r²SCAN+rVV10 gives a loss peak (mostly the rock of CH3 bonded to N) in the infrared difference spectrum (after less before, reacting groups only, field normal to the surface, 20 cm-1 line width) of the step O-H* + (O)2Hf(NEtMe)2* → (O)3Hf(NEtMe)* + HNEtMe (earlier: Hf(NEtMe)4 binds at O-H and loses NEtMe as HNEtMe, then the grafted group loses NEtMe as HNEtMe to another O-H) on SiO2 (amorphous, surface OH: 4.1 nm⁻²) (cell area 1.5 nm²) (remark: not checked against measurements; one small patch, and a learned potential made the glass; the product may have lower forms) an IR intensity loss per cell (equivalent single line of the same peak height) of 26 km/mol.